Task: estimate the HSE06 result for a film, in (100) orientation, of RuIr2Co (about 8 Å thick ({110} on the underlying tetragonal axes), with Ni for the outermost Ru).
Answer: computed bandgap energy 0.00 eV

Q: What does HSE12 give for a film, in (100) orientation, of CaRuP (about 12 Å thick (on the ordered crystal's own axes), with La for the outermost Ca)?
A: The computed bandgap energy is 0.00 eV.

Q: What does PBEsol+DMFT give for a TaFe(110) slab (Pm-3m) (4.3 Å film)?
A: The computed bandgap energy is 0.00 eV.

Task: estimate the HISS result for La4CoBi2 (I4/mmm).
Answer: computed bandgap energy 0.00 eV

Task: estimate the r2SCAN result for KNa2Au3P2 (R-3m).
Answer: computed bandgap energy 0.60 eV

Task: estimate the TM result for Zr2NbCN2 (I4/mmm).
Answer: computed bandgap energy 0.00 eV

Q: What does HSE03 give for a film, in (010) orientation, of Pd3Te2 (about 11 Å thick)?
A: The computed bandgap energy is 0.00 eV.

Task: estimate the GLLB-SC result for Ga2AlInP3As (Cm).
Answer: computed bandgap energy 2.06 eV